Calculated properties

| Crystal | Symmetry | System | Functional | Remark | ΔEf [eV] |
|---|---|---|---|---|---|
| trigonal LuRhSn | P31m, no. 157 | neutral vacant Lu site, 27-atom cell, from the pure elements | r2SCAN+SOC | doubtful: it includes the strain energy of another functional's geometry | 3.62 |
| trigonal Ca2Pd6Ge3 | P31m, no. 157 | neutral vacant Pd site (10-fold site), 33-atom cell, from the pure elements | r²SCAN | - | 1.40 |
| monoclinic Na2AcYSe4 | P2/m, no. 10 | neutral vacant Ac site, 32-atom cell, from the pure elements | r²SCAN | - | 9.29 |
| monoclinic MgBeCd2Te4 | Cm, no. 8 | neutral vacant Cd site (site 2 of 2), 48-atom cell, from the pure elements | GGA-PBEsol | doubtful: it relaxed to a cell whose proportions differ from the given one's by over 8% | 2.24 |
| rhombohedral Rb3BiF6 | R3, no. 146 | neutral vacant Rb site (site 3 of 3), 30-atom cell, from the pure elements | PET-OMat-S (machine-learned potential) | - | 4.30 |
| orthorhombic In2NAs | Pmc2_1, no. 26 | neutral vacant In site (site 1 of 2), 32-atom cell, from the pure elements | GGA-PBEsol | - | 3.17 |
| tetragonal SrCa2LaIr | P4/mmm, no. 123 | neutral Ca antisite on the Sr site, 30-atom cell, from the pure elements | vdW-DF | doubtful: it includes the strain energy of another functional's geometry | 0.08 |
| La2Cu3Al | P63/mmc | neutral La-on-Al antisite, 36-atom cell, from the pure elements | r2SCAN+SOC | doubtful: it includes the strain energy of another functional's geometry | 2.76 |
| Ca2CoPt3Si4 | P-4m2 | neutral Ca interstitial, 30-atom cell, from the pure elements | MACE-MPA-0 (machine-learned potential) | - | 2.96 |
| ZrPd9Sb2 | P4/mmm | neutral Pd vacancy (site 4 of 4), 24-atom cell, from the pure elements | HSE | doubtful: it includes the strain energy of another functional's geometry | 1.83 |
| Ba3In2WO9 | P-3m1 | neutral Ba vacancy (site 2 of 2), 45-atom cell, from the pure elements | r²SCAN | - | 8.87 |
| triclinic In3AlAs2Sb2 | P1, no. 1 | neutral vacant As site (next to 2 Al and 2 In), 32-atom cell, from the pure elements | r²SCAN | - | 3.14 |